First-principles data

DFT-PBEsol run on Cu (copper) (Fm-3m), F adatom on the (111) surface, unreconstructed (557) slab with close-packed, square-faceted steps and 12.4 Å terraces, 1 F per 7.6 Å of step length, occupying a 3-fold hcp hollow just below the step with 2 terrace and 1 step-foot Cu neighbors finished: height h above the ideal (unrelaxed) step edge = -0.58 Å, Δx from the unrelaxed step edge (+x towards the lower terrace) = 3.10 Å, shortest F-Cu interatomic distance = 2.05 Å
DFT-PBEsol run on Ru (ruthenium) (P63/mmc), Si impurity on the (0001) surface, Si replacing one surface-layer Ru atom every 8.1 Å along the foot of the close-packed, square-faceted A step, on unreconstructed vicinal (01-19) with alternating A and B steps an average of 10.5 Å apart finished: height h above the ideal (unrelaxed) step edge = -2.10 Å, Δx from the unrelaxed step edge (+x towards the lower terrace) = 1.57 Å, shortest Si-Ru interatomic distance = 2.55 Å
DFT-PBEsol run on Ni (nickel) (Fm-3m), Ag impurity on the (111) surface, Ag adatom attached to the close-packed B-type step (triangular microfacet) of unreconstructed vicinal (332), terrace width 11.3 Å, one Ag per 7.3 Å of step finished: height h above the ideal (unrelaxed) step edge = 0.14 Å, Δx from the unrelaxed step edge (+x towards the lower terrace) = 2.22 Å, shortest Ag-Ni interatomic distance = 2.58 Å